Crystal & Method & Remark & Result \\
\hline
amorphous Si86Ti9Y5 oxynitride with 31% N & a learned potential & - & mass density (ρ) 2.762 g/cm³; number density (ρ$_{N}$) 76.11 atoms/nm³; average cation coordination 4.16 \\
Co$_{0.55}$B$_{0.22}$Fe$_{0.18}$Sc$_{0.05}$ metallic glass & r²SCAN & a learned potential made the glass & mass density (ρ) 7.572 g/cm³; mean number of nearest neighbours 12.1; mean nearest-neighbour bond distance 2.445 angstrom; E$_{form}$ -0.0442 eV/atom \\
amorphous silicon lanthanum oxynitride (La/(Si+La) = 0.36, N/(N+O) = 0.21) & a learned potential & - & mass density (ρ) 4.124 g/cm³; number density (ρ$_{N}$) 70.22 atoms/nm³; average cation coordination 5.132 \\
amorphous In82Zn12W6 oxide & r²SCAN+rVV10 & a learned potential made the glass & mass density (ρ) 6.839 g/cm³; Young's modulus 101 GPa; average cation CN 5.50; mean nearest-neighbour bond distance 2.128 angstrom; E$_{form}$ -1.81 eV/atom \\
Fe$_{0.83}$P$_{0.17}$ metallic glass & r²SCAN & a learned potential made the glass & mass density (ρ) 7.198 g/cm³; mean number of nearest neighbours 12.4; mean nearest-neighbour bond distance 2.573 angstrom; E$_{form}$ -0.0738 eV/atom \\
amorphous In54Sn31Zr15 oxide & r²SCAN+rVV10 & a learned potential made the glass & mass density (ρ) 6.537 g/cm³; Young's modulus 112 GPa; average cation CN 5.85; mean nearest-neighbour bond distance 2.126 angstrom; E$_{form}$ -2.08 eV/atom \\
W$_{0.66}$Si$_{0.34}$ metallic glass & r²SCAN & a learned potential made the glass & mass density (ρ) 14.46 g/cm³; mean number of nearest neighbours 12.2; mean nearest-neighbour bond distance 2.782 angstrom; E$_{form}$ 0.140 eV/atom \\
a-Al$_{0.36}$Zr$_{0.29}$Hf$_{0.18}$Si$_{0.17}$O$_{1.82}$ & r²SCAN+rVV10 & a learned potential made the glass & mass density (ρ) 5.006 g/cm³; Young's modulus 126 GPa; average cation CN 5.36; mean nearest-neighbour bond distance 1.965 angstrom; E$_{form}$ -3.38 eV/atom \\
amorphous In17Sb12Te63Se8 & r²SCAN+rVV10 & a learned potential made the glass & mass density (ρ) 5.755 g/cm³; Young's modulus 22.5 GPa; mean number of nearest neighbours 2.95; mean nearest-neighbour bond distance 2.846 angstrom; E$_{form}$ -0.140 eV/atom \\
amorphous Al91Mg9 oxynitride with 16% N & r²SCAN+rVV10 & a learned potential made the glass & mass density (ρ) 3.039 g/cm³; Young's modulus 158 GPa; average cation CN 4.38; mean nearest-neighbour bond distance 1.838 angstrom; E$_{form}$ -2.85 eV/atom \\
a-Ta$_{0.52}$Ba$_{0.25}$Zr$_{0.15}$Si$_{0.08}$O$_{2.01}$ & r²SCAN+rVV10 & a learned potential made the glass & mass density (ρ) 6.478 g/cm³; Young's modulus 71.8 GPa; average cation CN 6.28; mean nearest-neighbour bond distance 2.258 angstrom; E$_{form}$ -3.23 eV/atom \\
amorphous As50Te26Se24 & r²SCAN+rVV10 & a learned potential made the glass & mass density (ρ) 4.924 g/cm³; Young's modulus 18.7 GPa; mean number of nearest neighbours 2.51; mean nearest-neighbour bond distance 2.536 angstrom; E$_{form}$ 0.0597 eV/atom \\
a-Se$_{0.62}$As$_{0.31}$In$_{0.07}$ & r²SCAN+rVV10 & a learned potential made the glass & mass density (ρ) 4.635 g/cm³; Young's modulus 17.7 GPa; mean number of nearest neighbours 2.62; E$_{form}$ -0.118 eV/atom \\
a-Ta$_{0.8}$Bi$_{0.2}$O$_{2.3}$ & r²SCAN+rVV10 & a learned potential made the glass & mass density (ρ) 7.810 g/cm³; Young's modulus 82.6 GPa; average cation CN 5.67; mean nearest-neighbour bond distance 2.033 angstrom; E$_{form}$ -2.78 eV/atom \\
amorphous Hf90Zr10 oxide & r²SCAN+rVV10 & a learned potential made the glass & mass density (ρ) 9.159 g/cm³; Young's modulus 151 GPa; average cation CN 6.45; mean nearest-neighbour bond distance 2.112 angstrom; E$_{form}$ -3.72 eV/atom \\
amorphous boron silicon zirconium oxynitride (Si/(B+Si+Zr) = 0.28, Zr/(B+Si+Zr) = 0.23, N/(N+O) = 0.07) & r²SCAN+rVV10 & a learned potential made the glass & mass density (ρ) 2.827 g/cm³; Young's modulus 52.7 GPa; average cation CN 3.92; mean nearest-neighbour bond distance 1.690 angstrom; E$_{form}$ -2.75 eV/atom \\